First-principles data

Q: What does r2SCAN give for orthorhombic Al2 As1 Ga1 Sb2 [Imm2, No. 44] (+1.5% biaxial (001) strain at constant perpendicular cell length)?
A: The average distance from each atom to its closest neighbor is 2.561 Å, the minimum first-shell distance around Ga is 2.558 Å and the maximum distance from Ga to its first-shell neighbors is 2.677 Å.